{"compound": "TiMnF6", "space_group": "P-1, triclinic", "method": "DFT (r2SCAN)", "ΔEf [eV per atom]": -3.43}
{"compound": "NiPdPtFe5", "space_group": "Immm, orthorhombic", "method": "GAM", "remark": "doubtful: it includes the strain energy of another functional's geometry", "ΔEf [eV per atom]": -0.02}
{"compound": "AlMoCo7Ta3", "space_group": "P3m1, trigonal", "method": "hybrid DFT (HSE06)", "remark": "doubtful", "ΔEf [eV per atom]": -0.09}
{"compound": "BeSiN2", "space_group": "Pca21", "method": "PBEsol+D3(BJ)", "remark": "doubtful: it includes the strain energy of another functional's geometry", "ΔEf [eV per atom]": -1.26}
{"compound": "Ti3MoCN", "space_group": "Amm2", "method": "DFT-PBEsol", "ΔEf [eV per atom]": -0.97}
{"compound": "ordered SnS0.5Te0.5", "space_group": "P4/mmm, tetragonal", "method": "DFT (LDA)", "ΔEf [eV per atom]": -0.31}
{"compound": "MgGa2SiAs4", "space_group": "Aem2", "method": "hybrid DFT (HSE06)", "ΔEf [eV per atom]": -0.40}
{"compound": "NbTaGe", "space_group": "I4/mmm", "method": "DFT-PBEsol", "ΔEf [eV per atom]": -0.36}